* BaGe3 (space group I4/mmm): r2SCAN+rVV10 crystal elongation from the Wulff construction 1.24, degree of flatness of the equilibrium particle shape 1, dominant facet family's share of the equilibrium crystal shape (ECS) area 36 %, weighted surface energy γ̄ (Wulff shape) 0.71 J m⁻², 5 nm particle formation energy -0.235 eV/atom, degree of sphericity of the equilibrium crystal habit 0.97
* CsRbHf₄Zr₄N₁₀ (space group P2/m, monoclinic): r2SCAN+rVV10 (remark: with most of the surface rearranged) crystal elongation from the Wulff construction 1.09
* RbKPdTeO₅ (space group C2/m, monoclinic): DFT-r2SCAN crystal elongation from the Wulff construction 2.44, degree of flatness of the equilibrium particle shape 1.29, dominant facet family's share of the equilibrium crystal shape (ECS) area 28 %, weighted surface energy γ̄ (Wulff shape) 0.47 J m⁻², 5 nm particle formation energy -1.248 eV/atom, degree of sphericity of the equilibrium crystal habit 0.82
* Cs₃Ga₂AlTe₆ (space group C2/c, monoclinic): r2SCAN+rVV10 crystal elongation from the Wulff construction 2.31, degree of flatness of the equilibrium particle shape 1.06, dominant facet family's share of the equilibrium crystal shape (ECS) area 36 %, weighted surface energy γ̄ (Wulff shape) 0.21 J m⁻², 5 nm particle formation energy -0.834 eV/atom, degree of sphericity of the equilibrium crystal habit 0.84